DFT results

am-In2O3, 10 non-hydroxyl O atoms (those within 4 Å of the defect) at interstitial H (charge +1; as a hydroxyl; nearest metals In at 2.7 Å, In at 2.7 Å, In at 2.7 Å, In at 2.8 Å and In at 2.9 Å)
functional: r2SCAN
remark: not checked against measurements; a learned potential made the glass; without the cell's charged background, about 0.2 eV higher per unit of positive charge
mean initial-state ΔE_B(O 1s) relative to the same atoms with no defect: 0.11 eV

reaction Al(hfac)I2* → Al(hfac)I* + I* on Al-terminated θ-CuAl2(001), hfac: hexafluoroacetylacetonate
functional: r2SCAN+rVV10//rev-vdW-DF2
remark: the same calculation in rev-vdW-DF2 missed its lab check; an earlier saddle may be higher; the top lies below the separated reactants or products
TS energy vs. gas-phase reactant: -3.18 eV

the gas-phase dissociation Rh(C2H4)(CO) → Rh(C2H4) + CO
functional: B2GP-PLYP-D3(BJ)//ωB97X-D3(BJ)
remark: not checked against measurements
bond dissociation energy (BDE) at 0 K: 1.86 eV

wurtzite AlN doped with 8.33% Sc on the cation sites, (0001) film at 0% biaxial strain, one quasi-random Al44Sc4N48 cell
functional: r2SCAN+rVV10
remark: not checked against measurements
open-circuit longitudinal sound velocity along the c axis: 10.50 km/s

Ti(NH2)I4(ads) → Ti(NH2)I3(ads) + I(ads) on TiN(100) with mixed N/Ti termination
functional: rev-vdW-DF2
Ti-I bond length in the transition state (breaking bond): 4.09 Å
absolute value of the transition-state imaginary frequency, frozen slab: 13 cm^-1
q_ads(TS), net Bader charge: -0.98 e
ZPE(TS) − ZPE(reactant state): -0.01 eV

Pd3Pb2As (space group Cmc21), r2SCAN structure, axes c < b < a
functional: r2SCAN
ρ₀λ product along a (constant mean free path approximation): 27.0 ×10⁻¹⁶ Ω m²
resistivity–mean free path product for transport along b, constant-λ approximation: 22.9 ×10⁻¹⁶ Ω m²
ρ₀λ product along c (constant mean free path approximation): 22.9 ×10⁻¹⁶ Ω m²
resistivity times electron mean free path (same λ for all states, from the directional mean of the conductivity): 24.1 ×10⁻¹⁶ Ω m²

CH2C(CH)CH* → CHC(CH)CH* + H* on the Si-terminated (10-11) surface of hexagonal MoSi2
functional: harmonic transition-state theory on r2SCAN+rVV10//rev-vdW-DF2
remark: the same calculation in rev-vdW-DF2 missed its lab check on barriers; a much lower path may exist
log₁₀ of the forward rate constant k_f (s⁻¹) at 200 °C: 4.1
log₁₀ of the forward rate constant k_f (s⁻¹) at 300 °C: 5.7
log₁₀ of the forward rate constant k_f (s⁻¹) at 400 °C: 6.8
common logarithm of the rate constant of the back reaction in s⁻¹ per site, at 300 °C and unit coverages: 5.1

an isolated pair of neutral Fe and Sn atoms, lowest electronic state found
functional: scalar-relativistic r2SCAN
energy of the highest occupied orbital at an internuclear distance of 2.2 Å: -4.48 eV

LaCo2B2 (space group I4/mmm), r2SCAN structure
functional: r2SCAN + spin-orbit coupling + Boltzmann transport with a constant mean free path
remark: the same calculation in r2SCAN missed its lab check
normal Hall coefficient at 295 K (low field along a, negative for n-type conduction): 0.541 ×10⁻¹⁰ m³/C
low-field ordinary R_H (295 K, H ∥ c): 5.39 ×10⁻¹⁰ m³/C
orientationally averaged weak-field ordinary Hall coefficient at 295 K: 2.16 ×10⁻¹⁰ m³/C

gas-phase reaction CuF → Cu + F
functional: rev-vdW-DF2//PBE0-D3(BJ)
reaction enthalpy at 298 K: 430.5 kJ mol⁻¹

gas-phase EI fragmentation SO2Cl + e⁻ → [SO2]⁺ + Cl + 2e⁻
functional: r2SCAN-D4//ωB97X-D3(BJ)
remark: not checked against measurements
0 K thermochemical threshold energy: 12.90 eV

decomposition of adsorbed W(CH3)4 to adsorbed W(CH3)3 and adsorbed CH3 on the W(110) surface
functional: r2SCAN+rVV10//rev-vdW-DF2
remark: this method puts whole depositions too far uphill
surface reaction energy ΔE, each adsorbate in its own cell: -0.73 eV